r²SCAN-D4//ωB97X-D3(BJ) gives the gas-phase protolysis BBr2Cl + HCl → BBrCl2 + HBr a Δ<sub>r</sub>H(298 K) of -11.8 kJ/mol.